Calculated properties

## La2Pd5Zn2 [P4/mmm]
HSE results
density of states within about 0.4 eV of the Fermi energy: 0.383 states/eV per atom

## PtCu3 [P63/mmc]
GGA-PBEsol results
density of states within about 0.4 eV of the Fermi energy: 0.425 states/eV per atom